First-principles data

HSE06 hybrid DFT run on WO3 (P21/c), Cd on W's site finished: lowest stable charge = -4 e
DD-RSH-CAM run on hafnon (hafnium silicate), point defect Gd_{Hf} (remark: a lower state may be missing; a further charge may be stable; this method missed its lab check) finished: lowest stable charge = -1 e
HSE06 hybrid DFT run on InAl3P4 (P-43m), Li on Al's site, an ordered alloy finished: lowest stable charge = -2 e
r²SCAN with HSE06 band edges run on zinc-blende gallium phosphide (F-43m), point defect Re_{Ga} (remark: a charge may not be stable) finished: lowest stable charge = -2 e